| compound | space group | case | functional | remark | result |
|---|---|---|---|---|---|
| Pca2_1 ZrO2:Sn with 3.12% Sn on the cation sublattice and 3.12% uncompensated O vacancies on the O sublattice | - | zero stress, one Zr31SnO62 special quasirandom structure (SQS) | r2SCAN+rVV10 | - | volume per cation site 33.97 Å³; mean polar displacement of the anions from their fluorite sites 0.279 Å |
| wurtzite CdSe | P63mc | interstitial H | r2SCAN+rVV10 with HSE06 band edges | a charge may not be stable | lowest stable charge -1 e |
| clean a-InGaZnO4 slab | - | reaction MoO2Cl2 → MoO2Cl* + Cl* (dissociative adsorption), simulation box cross-sectional area: 1.16 nm2 | r2SCAN+rVV10 | not checked against measurements; one patch of a glass that a learned potential made | adsorption energy before reaction (negative if bound) -3.10 eV; reaction energy (from the separated reactants to the product) -2.45 eV; reaction energy (from the separated reactants to the product, at the best site found) -3.32 eV |
| corundum-type Ga2O3 | - | In incorporated on the Ga sublattice, uncharged defects at 1E20/cm3, mean over crystal directions | HSE06 (partly with r2SCAN force constants) + T-matrix and Boltzmann transport | the same calculation in r2SCAN missed its lab check | lattice thermal conductivity at 300 K (with only the defect's mass change) 14.2 W/(m K); lattice thermal conductivity at 300 K (with only the defect's force-constant change) 14.4 W/(m K) |
| the Ni-rich antiphase boundary on (1 0 0) with displacement vector 1/2[1 -1 1] in CsCl-type NiAl | - | - | r2SCAN | - | excess volume per area (against the perfect crystal with as many atoms) -0.19 Å; shortest Al-Al distance 2.86 Å; shortest Al-Ni distance 2.41 Å; shortest Ni-Ni distance 2.49 Å |
| bilayer of WSSe (S-W-Se from the bottom) on WSSe (Se-W-S from the bottom) sliding from AbA BcB to AbA CaC stacking | - | stacking listed bottom to top, anions in uppercase | rev-vdW-DF2 | not checked against measurements | lattice constant (fixed at the lone layer's) 3.234 Å; change in the electrostatic potential step (vacuum above minus below) 145.8 mV; switchable 2D polarization (half the magnitude of the change in the vertical dipole per area) 0.645 pC/m; 2D elastic constant C11 of one layer 137.3 N/m; 2D elastic constant C12 of one layer 26.4 N/m |
| YRh3Si2 | P6/mmm | r2SCAN structure | r2SCAN | - | mean Fermi velocity 8.56 ×10⁵ m/s |
| polar orthorhombic Pca2₁ Hf0.5Zr0.5O2 with Al on an Hf site paired with a vacant O site at the 180° domain wall on (100) | - | with the tetragonal pattern reversed and the polar layers in register, cations ordered in planes that alternate along c, charge +1, defect at (0, 0, 0) and (-0.25, -0.25, 0.25) of the non-polar parent's cell, 3-fold O site, one defect per 51 Å² of wall, wall moving with oxygen crossing the cation plane | LDA on r2SCAN+rVV10 geometries | not checked against measurements | barrier for the same area of wall without the defect 0.138 eV |
| ScAu4 | I4/m | r2SCAN structure | r2SCAN+SOC | - | mean Fermi velocity 7.38 ×10⁵ m/s |
| N interstitial at the Σ3 (111)[1-10] symmetric tilt grain boundary of CsCl-type RuAl | - | with 6.49 solute atoms per square nanometre | r2SCAN | the solute's site lies off the boundary plane | shortest N-Al distance 1.87 Å; shortest N-Ru distance 2.05 Å; Bader charge of the N solute -1.74 e; expansion normal to the boundary, relative to the clean one 0.45 Å |
| nitrogen-on-oxygen substitutional defect in In2O3 (amorphous) | - | O site, originally CN = 4 with r(O–In) = 2.12, 2.13, 2.26, 2.36 Å | r2SCAN | a learned potential made the glass; not checked against measurements, and a related check on crystals missed; one site in one model | reaction energy of filling the O vacancy (negative if favourable) (from ½N2, charge 0 when empty and -1 when filled, Fermi level at the conduction band minimum) 0.91 eV; reaction energy of filling the O vacancy (negative if favourable) (from ½N2, charge +2 when empty and -1 when filled, Fermi level at the conduction band minimum) 1.64 eV |
| β-ZrF4(100) plus one ZrF4 formula unit | - | reaction Zr(C2H5)2* + 2 F* → ZrF2(C2H5)2(g) at the added Zr atom (originally bonded to 6 F), periodic surface cell, 1.54 nm² in area | rev-vdW-DF2//r2SCAN+rVV10 | not checked against measurements | desorption energy of the etch product 1.89 eV |